Relaxed structures from a DFT study of these cases:
- a Si dangling bond (backed by three C) with B in place of the Si near the interface of SiO2 on the polar faces of 4H-SiC (model 3)
- a Si dangling bond (backed by three C) near the interface of SiO2 on the polar faces of 4H-SiC (model 3)

They can include metastable forms and reference structures, such as a clean host or a free molecule. Learned potentials proposed many of the starting structures, and made any amorphous part.

A periodic cell (BC91H7O62Si118, charge -1, net moment 1 μB), relaxed in r2SCAN:
279
Lattice="11.0972 0 0 -0.4268 11.089 0 -0.2774 0.1456 26.3739" pbc="T T T"
C 4.122 4.498 0.596
C 3.271 7.486 0.579
C 0.035 0.054 0.736
C 8.029 0.79 0.661
C 5.027 1.527 0.688
C 1.957 2.186 0.741
C 10.128 3.014 0.717
C 7.133 3.766 0.667
C 1.153 5.222 0.733
C 6.311 6.71 0.747
C 5.507 9.647 0.665
C 9.296 5.968 0.78
C 0.331 8.174 0.779
C 8.508 8.985 0.809
C 2.413 10.411 0.829
Si 3.714 2.753 1.228
Si 9.77 1.265 1.267
Si 6.735 2.029 1.303
Si 0.724 3.499 1.328
Si 8.848 4.244 1.314
Si 5.848 4.983 1.298
Si 2.864 5.741 1.259
Si 8.028 7.205 1.334
Si 5.011 7.942 1.292
Si 4.186 10.886 1.274
Si -0.106 6.457 1.359
Si 2.027 8.659 1.367
Si 10.228 9.447 1.398
Si 7.172 10.186 1.361
Si 1.623 0.545 1.611
C 9.729 1.276 3.188
C 6.726 2.022 3.188
C 3.721 2.761 3.155
C 0.746 3.498 3.218
C 8.854 4.237 3.204
C 5.858 4.981 3.184
C 2.884 5.73 3.168
C -0.098 6.459 3.24
C 8.016 7.217 3.217
C 5.008 7.941 3.186
C 2.039 8.666 3.25
C 7.164 10.164 3.229
C 4.167 10.889 3.187
C 10.176 9.426 3.272
C 1.613 0.543 3.398
Si 6.3 0.299 3.843
Si 8.438 2.509 3.831
Si 5.436 3.256 3.816
Si 2.457 4.001 3.824
Si 7.576 5.475 3.832
Si 4.583 6.215 3.827
Si 6.723 8.432 3.842
Si 3.343 1.048 3.881
Si 0.31 1.793 3.902
Si 10.565 4.736 3.855
Si 1.61 6.944 3.866
Si 9.725 7.696 3.873
Si 3.743 9.169 3.855
Si 0.767 9.886 3.94
Si 8.879 10.653 3.867
C 6.3 0.294 5.731
C 8.437 2.51 5.726
C 5.442 3.255 5.712
C 2.462 3.999 5.725
C 10.573 4.737 5.745
C 7.578 5.474 5.724
C 4.588 6.216 5.721
C 6.722 8.427 5.731
C 3.742 9.173 5.746
C 3.329 1.045 5.764
C 0.321 1.786 5.778
C 1.613 6.95 5.755
C 9.721 7.693 5.758
C 0.762 9.9 5.808
C 8.87 10.646 5.754
Si 1.611 0.552 6.407
Si 9.713 1.283 6.384
Si 6.724 2.022 6.351
Si 3.741 2.773 6.372
Si 0.758 3.512 6.387
Si 8.864 4.24 6.356
Si 5.867 4.983 6.351
Si 2.889 5.72 6.377
Si -0.094 6.463 6.388
Si 8.009 7.199 6.367
Si 5.016 7.935 6.372
Si 2.044 8.669 6.409
Si 10.144 9.413 6.411
Si 7.156 10.148 6.367
Si 4.173 10.893 6.383
C 6.722 2.018 8.228
C 8.872 4.244 8.23
C 5.865 4.984 8.232
C 8.016 7.2 8.242
C 7.156 10.14 8.246
C 1.606 0.552 8.295
C 9.717 1.277 8.254
C 3.734 2.772 8.25
C 0.762 3.511 8.27
C 2.885 5.723 8.263
C -0.088 6.473 8.269
C 5.014 7.932 8.255
C 2.041 8.674 8.29
C 10.147 9.416 8.291
C 4.164 10.891 8.26
Si 7.158 3.753 8.841
Si 10.989 0.051 8.94
Si 8.009 0.779 8.866
Si 5.005 1.536 8.877
Si 2.039 2.281 8.928
Si 10.147 3 8.882
Si 4.155 4.489 8.897
Si 1.181 5.238 8.921
Si 9.302 5.975 8.882
Si 6.314 6.711 8.878
Si 3.311 7.438 8.928
Si 0.334 8.194 8.945
Si 8.443 8.915 8.919
Si 5.448 9.655 8.888
Si 2.458 10.4 8.922
C 8.002 0.768 10.733
C 7.162 3.754 10.701
C 6.33 6.715 10.748
C 4.994 1.534 10.757
C 2.041 2.286 10.834
C 10.147 2.986 10.757
C 4.148 4.491 10.789
C 1.172 5.245 10.81
C 9.322 5.972 10.752
C 3.307 7.434 10.835
C 0.351 8.21 10.844
C 8.447 8.908 10.81
C 5.443 9.649 10.768
C 2.455 10.407 10.812
C 10.552 11.136 10.84
Si 6.724 2.021 11.29
Si 8.882 4.246 11.32
Si 5.882 4.992 11.321
Si 1.593 0.55 11.447
Si 9.672 1.277 11.433
Si 0.735 3.525 11.421
Si 5.038 7.913 11.398
Si 7.16 10.133 11.389
Si 4.171 10.889 11.396
Si 3.758 2.78 11.476
Si 2.863 5.705 11.481
Si -0.108 6.503 11.479
Si 8.067 7.167 11.459
Si 2.05 8.695 11.495
Si 10.139 9.386 11.54
C 6.718 2 13.098
C 8.907 4.252 13.139
C 5.868 5.004 13.138
C 1.587 0.578 13.331
C 0.695 3.545 13.302
C 5.062 7.882 13.272
C 7.145 10.108 13.262
C 4.193 10.885 13.279
C 9.618 1.274 13.355
C 2.843 5.694 13.441
C -0.143 6.574 13.385
C 8.158 7.152 13.371
C 2.089 8.725 13.43
C 3.787 2.786 13.454
B 9.729 7.692 13.471
C 10.133 9.34 13.492
Si 6.331 0.331 13.772
Si 0.229 1.805 13.842
Si 6.808 8.338 13.848
Si 3.35 1.021 13.917
Si 8.29 2.649 13.869
Si 5.662 3.311 13.902
Si 10.496 4.828 13.884
Si 7.569 5.306 13.901
Si 4.627 6.15 13.862
Si 2.379 3.929 14.042
Si 1.591 7.016 14.03
Si 3.869 9.156 13.963
Si 8.802 10.603 13.996
Si 0.769 9.957 14.067
C 7.174 3.719 15.117
O 6.447 0.542 15.393
O 3.414 0.843 15.544
O 0.08 1.881 15.459
O 10.2 4.871 15.527
O 4.826 5.944 15.48
O 6.725 8.248 15.479
O 4.234 9.138 15.602
O 8.464 10.657 15.638
O 2.049 3.647 15.686
O 1.746 7.207 15.68
O 1.002 10.233 15.722
H 7.183 3.721 16.202
Si 7.117 11.087 16.445
Si 1.008 2.657 16.519
Si 5.562 8.739 16.488
Si 2.382 0.166 16.586
Si 10.509 4.897 17.103
Si 4.696 6.054 17.071
Si 1.85 6.768 17.226
O 1.692 1.448 17.338
O 6.304 9.944 17.288
O 7.916 1.187 17.464
O 0 3.443 17.517
O 0.577 5.888 17.537
O 3.164 5.887 17.507
O 5.216 7.532 17.513
O 5.495 4.863 17.8
O 2.715 10.538 17.813
O 9.314 5.493 18.037
O 1.824 7.87 18.418
Si 7.602 1.661 18.949
O 7.035 3.173 19.002
Si 5.725 4.1 19.197
Si 9.631 6.271 19.447
O 10.505 7.656 19.441
Si 2.581 10.533 19.421
O 4.47 3.17 19.632
O 6.531 0.679 19.69
Si 0.911 8.225 19.717
O 8.994 1.61 19.781
O 3.835 9.619 19.92
O 1.159 9.835 19.851
O 8.186 6.677 20.031
O 3.067 0.937 20.07
O 5.989 5.209 20.344
O 10.43 5.175 20.36
O 5.882 7.867 20.512
Si 3.851 2.178 20.762
Si 6.773 6.548 20.79
Si 4.78 8.933 21.036
O 1.361 7.622 21.169
Si 6.282 0.599 21.3
Si 9.052 1.692 21.386
O 5.03 1.543 21.679
O 2.924 3.047 21.758
O 9.415 3.188 21.833
Si 10.359 4.494 21.82
O 5.586 10.156 21.754
O 10.128 0.661 21.999
O 7.606 1.232 21.986
O 3.818 8.127 22.047
O 2.796 5.697 22.092
Si 2.471 7.275 22.294
O 7.099 6.382 22.374
O 0.695 4.139 22.45
Si 2.298 4.252 22.625
O 9.645 5.566 22.777
O 8.737 9.639 23.249
Si 8.255 5.997 23.427
Si 9.5 11.06 23.439
O 2.015 7.597 23.855
O -0.128 11.019 24.108
O 2.71 4.188 24.207
O 8.664 7.281 24.302
Si 8.055 8.743 24.415
O 9.029 0.836 24.458
O 7.777 4.906 24.492
O 6.449 8.619 24.512
O 5.284 4.141 24.598
O 7.136 2.43 24.656
O 4.077 6.409 24.749
O 3.959 9.114 24.677
O 5.961 11.104 24.656
Si 3.167 7.734 25.047
Si 3.919 4.826 25.105
Si 7.591 0.994 25.185
Si 6.759 3.879 25.192
Si 5.384 9.676 25.186
Si 0.821 0.392 25.557
O 1.362 1.966 25.692
O 8.539 9.442 25.782
O 1.745 10.547 25.776
H 4.756 1.656 25.963
H 9.885 3.183 25.993
H 0.823 5.361 26.008
H 6.051 6.853 26.026
H 9.056 6.127 26.066
H 0.054 8.332 26.056

A periodic cell (BC91H7O62Si118, charge +1, net moment 1 μB), relaxed in r2SCAN:
279
Lattice="11.0972 0 0 -0.4268 11.089 0 -0.2774 0.1456 26.3739" pbc="T T T"
C 4.122 4.498 0.591
C 3.271 7.488 0.577
C 0.033 0.05 0.735
C 8.028 0.787 0.658
C 5.027 1.527 0.684
C 1.961 2.173 0.728
C 10.129 3.009 0.715
C 7.134 3.764 0.664
C 1.155 5.216 0.729
C 6.309 6.708 0.745
C 5.505 9.646 0.664
C 9.296 5.965 0.777
C 0.331 8.171 0.774
C 8.505 8.98 0.802
C 2.415 10.418 0.82
Si 3.718 2.758 1.222
Si 9.761 1.262 1.263
Si 6.736 2.029 1.295
Si 0.717 3.5 1.327
Si 8.844 4.243 1.308
Si 5.848 4.982 1.29
Si 2.865 5.741 1.254
Si 8.024 7.203 1.328
Si 5.009 7.942 1.287
Si 4.192 10.887 1.272
Si -0.109 6.454 1.354
Si 2.022 8.654 1.363
Si 10.22 9.442 1.393
Si 7.169 10.185 1.355
Si 1.608 0.541 1.615
C 9.729 1.273 3.188
C 6.725 2.019 3.187
C 3.72 2.759 3.152
C 0.748 3.494 3.216
C 8.855 4.233 3.203
C 5.858 4.978 3.182
C 2.884 5.729 3.167
C -0.097 6.456 3.237
C 8.015 7.213 3.216
C 5.008 7.939 3.186
C 2.039 8.667 3.248
C 7.164 10.16 3.228
C 4.168 10.887 3.188
C 10.176 9.423 3.27
C 1.612 0.541 3.401
Si 6.299 0.297 3.838
Si 8.436 2.507 3.827
Si 5.436 3.255 3.81
Si 2.459 4.001 3.821
Si 7.574 5.473 3.827
Si 4.583 6.214 3.823
Si 6.721 8.43 3.838
Si 3.344 1.047 3.877
Si 0.306 1.792 3.901
Si 10.562 4.735 3.851
Si 1.61 6.942 3.861
Si 9.723 7.693 3.868
Si 3.744 9.168 3.851
Si 0.764 9.883 3.938
Si 8.875 10.65 3.863
C 6.301 0.291 5.732
C 8.437 2.507 5.726
C 5.442 3.253 5.712
C 2.463 3.998 5.726
C 10.574 4.735 5.744
C 7.578 5.471 5.724
C 4.588 6.213 5.721
C 6.722 8.424 5.732
C 3.742 9.17 5.747
C 3.329 1.043 5.765
C 0.321 1.785 5.78
C 1.614 6.949 5.754
C 9.721 7.691 5.758
C 0.763 9.898 5.81
C 8.87 10.643 5.755
Si 6.724 2.018 6.346
Si 5.867 4.98 6.346
Si 1.613 0.55 6.404
Si 9.714 1.28 6.381
Si 3.743 2.77 6.369
Si 0.76 3.511 6.384
Si 8.865 4.237 6.351
Si 2.89 5.717 6.373
Si -0.092 6.461 6.381
Si 8.009 7.196 6.36
Si 5.017 7.932 6.367
Si 2.046 8.666 6.405
Si 10.146 9.411 6.405
Si 7.156 10.145 6.364
Si 4.173 10.891 6.38
C 6.721 2.016 8.229
C 8.872 4.242 8.232
C 5.863 4.983 8.234
C 8.015 7.199 8.241
C 7.156 10.138 8.25
C 1.606 0.552 8.298
C 9.717 1.274 8.257
C 3.734 2.771 8.253
C 0.763 3.511 8.274
C 2.884 5.721 8.266
C -0.088 6.471 8.269
C 5.013 7.929 8.257
C 2.041 8.672 8.292
C 10.147 9.415 8.292
C 4.164 10.889 8.262
Si 7.157 3.748 8.838
Si 10.991 0.049 8.933
Si 8.009 0.777 8.864
Si 5.005 1.532 8.877
Si 2.042 2.279 8.928
Si 10.149 2.997 8.879
Si 4.155 4.486 8.897
Si 1.182 5.237 8.917
Si 9.302 5.973 8.872
Si 6.314 6.708 8.87
Si 3.312 7.435 8.927
Si 0.336 8.192 8.936
Si 8.444 8.912 8.91
Si 5.447 9.653 8.886
Si 2.461 10.399 8.921
C 8 0.766 10.735
C 7.16 3.753 10.7
C 4.993 1.535 10.761
C 2.041 2.288 10.838
C 10.148 2.984 10.757
C 4.146 4.492 10.793
C 1.172 5.244 10.821
C 9.318 5.977 10.752
C 6.326 6.715 10.752
C 3.304 7.432 10.836
C 0.342 8.207 10.848
C 8.455 8.904 10.815
C 5.443 9.648 10.769
C 2.455 10.406 10.814
C 10.554 11.142 10.847
Si 6.72 2.022 11.294
Si 8.878 4.243 11.313
Si 5.878 4.989 11.323
Si 9.664 1.283 11.438
Si 0.733 3.52 11.43
Si 8.038 7.164 11.43
Si 5.029 7.919 11.403
Si 7.153 10.135 11.391
Si 4.171 10.892 11.402
Si 1.601 0.556 11.454
Si 3.758 2.781 11.486
Si 2.867 5.707 11.493
Si -0.098 6.487 11.456
Si 2.053 8.697 11.498
Si 10.146 9.417 11.505
C 6.719 2.002 13.104
C 8.909 4.244 13.131
C 5.875 5.011 13.141
C 1.585 0.575 13.334
C 0.693 3.546 13.306
C 5.064 7.88 13.271
C 7.141 10.108 13.262
C 4.194 10.886 13.284
C 9.619 1.265 13.356
C 2.839 5.694 13.449
C -0.166 6.59 13.396
C 8.179 7.165 13.376
C 2.095 8.726 13.43
C 3.788 2.787 13.463
C 10.123 9.305 13.494
B 9.73 7.689 13.572
Si 6.328 0.335 13.785
Si 3.35 1.019 13.934
Si 0.228 1.804 13.854
Si 8.29 2.646 13.875
Si 5.66 3.316 13.911
Si 10.486 4.816 13.895
Si 7.575 5.288 13.897
Si 4.626 6.152 13.879
Si 6.8 8.348 13.853
Si 1.601 7.028 14.045
Si 3.876 9.159 13.975
Si 8.785 10.601 14.004
Si 2.376 3.927 14.062
Si 0.785 9.953 14.076
C 7.184 3.74 15.121
O 6.464 0.552 15.398
O 0.068 1.878 15.462
O 10.199 4.878 15.525
O 4.843 5.937 15.484
O 6.728 8.22 15.475
O 3.407 0.829 15.552
O 4.248 9.133 15.602
O 8.469 10.647 15.636
O 2.037 3.638 15.691
O 1.73 7.209 15.682
O 0.988 10.232 15.718
H 7.188 3.732 16.207
Si 0.993 2.65 16.535
Si 5.571 8.725 16.499
Si 7.128 11.088 16.461
Si 2.373 0.158 16.604
Si 10.497 4.895 17.116
Si 4.702 6.041 17.083
Si 1.848 6.763 17.238
O 1.679 1.44 17.341
O 6.319 9.932 17.28
O 7.932 1.187 17.467
O -0.028 3.433 17.514
O 0.583 5.869 17.526
O 3.164 5.881 17.487
O 5.222 7.521 17.516
O 5.498 4.847 17.798
O 2.704 10.522 17.817
O 9.304 5.506 18.029
O 1.819 7.862 18.423
Si 7.613 1.66 18.958
O 7.04 3.168 18.995
Si 5.726 4.088 19.204
O 10.5 7.651 19.433
Si 2.578 10.524 19.433
Si 9.62 6.271 19.455
O 4.469 3.159 19.627
O 6.544 0.67 19.687
Si 0.902 8.22 19.725
O 9.006 1.614 19.784
O 3.835 9.611 19.918
O 1.154 9.828 19.854
O 8.175 6.675 20.034
O 3.067 0.931 20.067
O 5.985 5.201 20.345
O 10.421 5.165 20.35
O 5.869 7.855 20.516
Si 3.853 2.17 20.763
Si 6.765 6.541 20.797
Si 4.776 8.928 21.042
O 1.352 7.61 21.171
Si 6.288 0.59 21.299
Si 9.057 1.692 21.389
O 5.037 1.536 21.674
O 2.929 3.041 21.759
O 9.411 3.188 21.843
Si 10.358 4.492 21.816
O 5.587 10.149 21.756
O 10.138 0.662 22.001
O 7.614 1.221 21.988
O 2.802 5.694 22.095
O 3.807 8.132 22.055
Si 2.466 7.27 22.293
O 0.696 4.138 22.444
O 7.095 6.375 22.381
Si 2.299 4.247 22.618
O 9.65 5.572 22.769
O 8.731 9.636 23.247
Si 8.26 5.995 23.423
Si 9.499 11.053 23.431
O 2.01 7.589 23.859
O -0.128 11.003 24.108
O 2.706 4.185 24.207
O 8.664 7.275 24.308
Si 8.054 8.736 24.41
O 9.04 0.829 24.467
O 7.789 4.905 24.496
O 6.447 8.613 24.52
O 5.287 4.138 24.597
O 7.141 2.427 24.655
O 3.952 9.119 24.683
O 5.962 11.102 24.656
O 4.085 6.41 24.754
Si 3.167 7.731 25.034
Si 3.92 4.824 25.091
Si 7.596 0.99 25.174
Si 6.765 3.878 25.18
Si 5.382 9.675 25.177
Si 0.808 0.386 25.551
O 1.374 1.96 25.701
O 8.541 9.435 25.781
O 1.757 10.572 25.785
H 4.758 1.654 25.959
H 9.884 3.179 25.99
H 0.826 5.354 26.004
H 6.05 6.854 26.024
H 0.05 8.327 26.05
H 9.052 6.127 26.062

A periodic cell (BC91H7O62Si118, charge +2), relaxed in r2SCAN:
279
Lattice="11.0972 0 0 -0.4268 11.089 0 -0.2774 0.1456 26.3739" pbc="T T T"
C 4.122 4.5 0.589
C 3.273 7.491 0.573
C 0.033 0.049 0.731
C 8.028 0.787 0.655
C 5.027 1.528 0.679
C 1.964 2.167 0.718
C 10.13 3.008 0.711
C 7.133 3.764 0.66
C 1.157 5.215 0.725
C 6.309 6.709 0.741
C 5.506 9.647 0.661
C 9.296 5.965 0.773
C 0.331 8.171 0.769
C 8.506 8.979 0.794
C 2.417 10.423 0.811
Si 3.72 2.763 1.219
Si 9.757 1.263 1.26
Si 6.737 2.031 1.29
Si 0.713 3.503 1.326
Si 8.841 4.244 1.303
Si 5.847 4.983 1.286
Si 2.866 5.744 1.251
Si -0.112 6.454 1.349
Si 8.022 7.203 1.323
Si 5.009 7.944 1.283
Si 4.195 10.889 1.269
Si 2.02 8.653 1.36
Si 10.218 9.442 1.39
Si 7.167 10.187 1.351
Si 1.6 0.54 1.615
C 3.72 2.759 3.149
C 9.729 1.272 3.186
C 6.726 2.019 3.184
C 0.75 3.493 3.213
C 8.856 4.233 3.2
C 5.859 4.978 3.18
C 2.885 5.73 3.165
C -0.095 6.456 3.233
C 8.016 7.213 3.212
C 5.009 7.939 3.183
C 2.039 8.669 3.244
C 7.166 10.159 3.225
C 4.168 10.888 3.186
C 10.177 9.423 3.267
C 1.613 0.541 3.399
Si 6.299 0.297 3.836
Si 8.434 2.508 3.825
Si 5.436 3.256 3.808
Si 2.46 4.003 3.82
Si 10.56 4.736 3.848
Si 7.573 5.473 3.824
Si 4.583 6.215 3.82
Si 6.72 8.43 3.835
Si 3.745 9.169 3.849
Si 3.345 1.048 3.875
Si 0.304 1.792 3.9
Si 1.61 6.943 3.859
Si 9.721 7.693 3.865
Si 0.763 9.883 3.938
Si 8.874 10.65 3.861
C 6.302 0.29 5.73
C 8.438 2.506 5.724
C 5.442 3.252 5.71
C 2.464 3.997 5.725
C 10.575 4.734 5.741
C 7.579 5.47 5.721
C 4.588 6.213 5.72
C 6.723 8.423 5.731
C 3.743 9.17 5.745
C 3.33 1.043 5.763
C 0.322 1.784 5.779
C 1.615 6.948 5.752
C 9.722 7.69 5.755
C 0.764 9.898 5.809
C 8.87 10.643 5.753
Si 6.725 2.016 6.344
Si 8.866 4.237 6.349
Si 5.868 4.979 6.345
Si 1.615 0.549 6.404
Si 9.715 1.278 6.38
Si 3.744 2.769 6.368
Si 0.762 3.51 6.384
Si 2.892 5.716 6.372
Si -0.09 6.46 6.38
Si 8.01 7.195 6.358
Si 5.018 7.931 6.366
Si 2.048 8.665 6.404
Si 10.147 9.41 6.404
Si 7.158 10.144 6.363
Si 4.174 10.889 6.378
C 6.721 2.015 8.227
C 8.873 4.242 8.23
C 5.863 4.983 8.233
C 8.016 7.198 8.24
C 7.156 10.137 8.249
C 1.606 0.551 8.298
C 9.718 1.274 8.256
C 3.734 2.771 8.252
C 0.763 3.511 8.274
C 2.884 5.721 8.265
C -0.087 6.471 8.268
C 5.013 7.929 8.256
C 2.041 8.672 8.291
C 10.147 9.414 8.292
C 4.164 10.889 8.26
Si 7.158 3.747 8.837
Si 8.01 0.775 8.864
Si 5.006 1.53 8.877
Si 2.043 2.278 8.93
Si 10.15 2.996 8.88
Si 4.157 4.484 8.898
Si 1.183 5.236 8.918
Si 9.304 5.972 8.873
Si 6.316 6.707 8.871
Si 3.313 7.433 8.928
Si 0.338 8.191 8.938
Si 8.446 8.911 8.911
Si 5.447 9.651 8.886
Si 2.462 10.397 8.922
Si 10.566 11.136 8.934
C 8 0.765 10.735
C 7.16 3.753 10.699
C 4.992 1.535 10.76
C 2.041 2.288 10.838
C 10.148 2.984 10.758
C 4.145 4.492 10.794
C 1.172 5.244 10.821
C 9.319 5.977 10.752
C 6.326 6.715 10.752
C 3.303 7.432 10.836
C 0.342 8.207 10.848
C 8.455 8.904 10.815
C 5.442 9.647 10.769
C 2.455 10.406 10.814
C 10.554 11.142 10.847
Si 6.718 2.024 11.297
Si 8.875 4.246 11.316
Si 5.875 4.991 11.326
Si 9.661 1.284 11.442
Si 0.732 3.522 11.434
Si 8.036 7.165 11.433
Si 5.027 7.919 11.406
Si 7.15 10.136 11.395
Si 4.169 10.893 11.406
Si 1.6 0.557 11.458
Si 3.757 2.783 11.49
Si 2.865 5.708 11.498
Si -0.099 6.489 11.46
Si 2.051 8.699 11.503
Si 10.145 9.418 11.51
C 6.72 2 13.104
C 8.911 4.242 13.132
C 5.878 5.01 13.142
C 1.585 0.574 13.335
C 0.693 3.545 13.307
C 5.063 7.876 13.272
C 7.141 10.104 13.263
C 4.195 10.884 13.284
C 9.619 1.263 13.357
C -0.166 6.59 13.398
C 8.181 7.163 13.377
C 2.096 8.725 13.43
C 3.79 2.786 13.465
C 2.839 5.693 13.451
C 10.124 9.304 13.495
B 9.728 7.69 13.575
Si 6.327 0.335 13.792
Si 3.349 1.018 13.941
Si 0.227 1.805 13.861
Si 8.286 2.65 13.883
Si 5.659 3.316 13.917
Si 10.485 4.818 13.904
Si 7.573 5.287 13.906
Si 4.624 6.15 13.887
Si 6.796 8.346 13.86
Si 3.875 9.159 13.981
Si 8.783 10.601 14.012
Si 2.374 3.927 14.071
Si 1.601 7.03 14.053
Si 0.785 9.954 14.084
C 7.182 3.742 15.126
O 6.468 0.553 15.4
O 0.065 1.879 15.465
O 10.19 4.876 15.527
O 4.847 5.931 15.487
O 6.726 8.215 15.478
O 3.407 0.826 15.555
O 4.25 9.133 15.603
O 8.468 10.645 15.639
O 2.035 3.635 15.692
O 1.734 7.215 15.684
O 0.988 10.233 15.72
H 7.186 3.733 16.212
Si 0.989 2.65 16.543
Si 5.571 8.723 16.507
Si 7.129 11.089 16.47
Si 2.374 0.157 16.613
Si 10.491 4.897 17.122
Si 4.701 6.036 17.09
Si 1.847 6.765 17.243
O 1.677 1.44 17.343
O 6.319 9.932 17.282
O 7.934 1.19 17.468
O -0.032 3.434 17.516
O 0.58 5.87 17.516
O 3.161 5.877 17.482
O 5.217 7.518 17.518
O 5.498 4.845 17.802
O 2.705 10.52 17.821
O 9.299 5.51 18.03
O 1.819 7.862 18.425
Si 7.614 1.661 18.962
O 7.04 3.168 18.995
Si 5.727 4.086 19.211
O 10.499 7.652 19.43
Si 2.577 10.525 19.439
Si 9.614 6.276 19.457
O 4.469 3.159 19.631
O 6.548 0.667 19.689
Si 0.899 8.222 19.727
O 9.009 1.616 19.783
O 3.834 9.611 19.921
O 1.152 9.829 19.855
O 8.171 6.685 20.03
O 3.066 0.932 20.07
O 5.988 5.2 20.35
O 10.413 5.168 20.351
O 5.861 7.854 20.513
Si 3.855 2.168 20.768
Si 6.762 6.545 20.796
Si 4.773 8.928 21.045
O 1.348 7.61 21.171
Si 6.291 0.587 21.3
Si 9.059 1.693 21.389
O 5.041 1.533 21.675
O 2.934 3.038 21.768
O 9.408 3.189 21.846
Si 10.356 4.492 21.816
O 5.588 10.147 21.76
O 10.145 0.667 22
O 7.619 1.213 21.99
O 2.803 5.693 22.096
O 3.805 8.134 22.061
Si 2.464 7.268 22.289
O 0.695 4.136 22.439
O 7.097 6.387 22.381
Si 2.296 4.247 22.615
O 9.651 5.568 22.777
O 8.732 9.636 23.243
Si 8.26 6 23.42
Si 9.501 11.051 23.422
O 2.01 7.585 23.86
O -0.125 10.995 24.105
O 2.697 4.19 24.21
O 8.668 7.277 24.312
Si 8.056 8.737 24.403
O 9.049 0.821 24.471
O 7.778 4.92 24.501
O 6.449 8.617 24.521
O 5.279 4.123 24.599
O 7.158 2.433 24.652
O 3.95 9.122 24.684
O 5.96 11.108 24.656
O 4.093 6.409 24.756
Si 3.171 7.729 25.024
Si 3.918 4.823 25.083
Si 7.601 0.991 25.165
Si 6.764 3.88 25.172
Si 5.383 9.679 25.168
Si 0.803 0.383 25.544
O 1.383 1.956 25.704
O 8.543 9.435 25.779
O 1.765 10.586 25.786
H 4.759 1.656 25.954
H 9.885 3.178 25.986
H 0.828 5.352 25.999
H 6.051 6.854 26.02
H 0.049 8.326 26.044
H 9.05 6.128 26.057
